Simulation summary

compound; symmetry; case; theory; energy relative to the P3m1 order with 33% unlike pairs [meV/atom]
trigonal magnesium zinc oxide MgZnO2; P3m1; P3m1 atomic arrangement with 50% mixed pairs; SevenNet-l3i5+D3(BJ) (machine-learned potential); -2.113
trigonal gallium aluminum nitride GaAlN2; P3m1; P3m1 atomic arrangement with 17% mixed pairs; PET-OMAD-S+D3(BJ) (machine-learned potential); -0.372